Computed values

Crystal  Space group  Theory  G-modulus [GPa]  Tensile modulus [GPa]  measured
CdSb2  P41212  r²SCAN+rVV10  16  43  -
AuSbTe3  R3m  r²SCAN+D4  20  55  -
Ba1 La2 Mn1 S4 Te1  I4/mcm  r2SCAN  25  64  -
Cu1 O3 Ta1  C2/m  r²SCAN+U  31  80  -
As1 Te2  P2₁/c  r²SCAN+rVV10  11  27  -
delta-tungsten mononitride  P6̄m2  r2SCAN  177  463  WN (phase not stated): Young's modulus 390 GPa (single crystal)
Ba1 Cu4 Pr3  R3̄m  r²SCAN+rVV10  13  35  -
Bi2 Cs4 Hf1 Te2 Zn1  Pccm  r2SCAN  5  14  -